{"compound": "P substituting for Ru at the Σ7 (321)[-111] symmetric tilt grain boundary in CsCl-type RuAl", "system": "1.0 solute atoms per nm²", "method": "r2SCAN meta-GGA", "closest P-Ru approach [Å]": 2.45, "closest P-Al approach [Å]": 2.49, "Bader charge of the P solute [e]": -1.27, "segregation-induced normal expansion of the grain boundary, relative to the undecorated boundary [Å]": 0.02}